First-principles data

AgScSnTe3 (No. 11) | r2SCAN+rVV10 | 4d orbital population per Ag atom (occupied states): 9.9 | centre of gravity of the occupied Ag 4d states with respect to the top of the valence band: -4.64 eV | 3d orbital population per Sc atom (occupied states): 1.7 | centre of gravity of the occupied Sc 3d states with respect to the top of the valence band: -2.30 eV | 5s orbital population per Sn atom (occupied states): 1.9 | centre of gravity of the occupied Sn 5s states with respect to the top of the valence band: -6.25 eV
Ti4ZnAlC2 (No. 187) | DFT (r2SCAN) | 3d orbital population per Ti atom (occupied states): 2.8 | centroid of the occupied Ti 3d PDOS (E_F = 0): -2.10 eV | 3d orbital population per Zn atom (occupied states): 10 | centroid of the occupied Zn 3d PDOS (E_F = 0): -6.79 eV | 3p orbital population per Al atom (occupied states): 2.4 | centroid of the occupied Al 3p PDOS (E_F = 0): -2.47 eV
WFe5Ir6 (No. 71) | DFT (r2SCAN) | closest Fe–Ir contact distance: 2.59 Å | closest W–Ir contact distance: 2.67 Å
La2Pd3Zn (No. 69) | DFT (r2SCAN) | ε′(633 nm): 1.3 | imaginary permittivity ε″ at 633 nm: 14